Calculated properties

RPBE + harmonic transition-state theory on rescaled r2SCAN geometries and vibrations run on TaN in P-6m2, migration of the Ar interstitial, kick-out configuration with Ar in place of N at the energy minimum, transport along the fastest axis [001] (remark: not checked against measurements; the small cell strains the interstitial, raising its energy; a lower, broken-up form of the interstitial isn't counted; the small cell strains the saddle, raising its energy; a lower path may have been missed; most of the impurity would be trapped at vacancies, so a measured diffusivity would be lower; reaching this path from the most stable site may cost more) finished: log10 of the diffusivity in m²/s (100 °C) = -39.1, log10 of the diffusivity in m²/s (400 °C) = -24.8, log10 of the diffusivity in m²/s (800 °C) = -18.2, activation energy of diffusion (Arrhenius slope at 400 °C) = 2.37 eV, log10 of the diffusion prefactor D0 in m²/s (400 °C) = -7.0
r2SCAN+rVV10 + harmonic transition-state theory on rescaled r2SCAN geometries and vibrations run on Mo3Al in Pm-3n, migration of the B interstitial (remark: not checked against measurements; most of the impurity would be trapped at vacancies, so a measured diffusivity would be lower) finished: log10 of the diffusivity in m²/s (100 °C) = -14.5, log10 of the diffusivity in m²/s (400 °C) = -11.0, log10 of the diffusivity in m²/s (800 °C) = -9.5, activation energy of diffusion (Arrhenius slope at 400 °C) = 0.57 eV, log10 of the diffusion prefactor D0 in m²/s (400 °C) = -6.8
r2SCAN+rVV10 + harmonic transition-state theory on rescaled r2SCAN geometries and vibrations run on IrO2 in P42/mnm, C migration by the interstitial mechanism, at rest C takes a site of O and pushes that atom out, in the fastest direction, along [001] (remark: not checked against measurements; most of the impurity would be trapped at vacancies, so a measured diffusivity would be lower) finished: log10 of the diffusivity in m²/s (100 °C) = -30.6, log10 of the diffusivity in m²/s (400 °C) = -20.0, log10 of the diffusivity in m²/s (800 °C) = -15.1, activation energy of diffusion (Arrhenius slope at 400 °C) = 1.75 eV, log10 of the diffusion prefactor D0 in m²/s (400 °C) = -6.9